Within PBEsol, Ru-doped Σ11 (332)[11̄0] symmetric tilt grain boundary in bcc Mo (one solute per 0.93 nm² of boundary area) (remark: the same calculation in r2SCAN missed its lab check) is found to have a ΔE_seg for the most stable segregation site, bulk Mo substitutional reference (negative = attractive) of -1.25 eV.